DFT results

| compound | case | functional | attractive force drawing MoF back to the surface after 15.75 fs [eV/Å] | attractive force drawing MoF back to the surface after 32.95 fs [eV/Å] | attractive force drawing MoF back to the surface after 52.31 fs [eV/Å] | attractive force drawing MoF back to the surface after 75.2 fs [eV/Å] | attractive force drawing MoF back to the surface after 104.62 fs [eV/Å] | attractive force drawing MoF back to the surface after 140.58 fs [eV/Å] |
|---|---|---|---|---|---|---|---|---|
| F/Mo(100) at a coverage of 5.1 atoms/nm² | recoil ejection of MoF from the surface, kick along the outward normal to the group MoF as a whole with ligands that it shared with its neighbours, which has 9 Mo-Mo and 1 F-Mo bonds to the surface and whose Mo lies 1.48 Å below the highest atom, 0.79 nm² cell at 0 K, one trajectory after a recoil of 7.331 eV | r²SCAN molecular dynamics | 3.26 | 2.80 | 2.28 | 1.83 | 1.22 | 0.82 |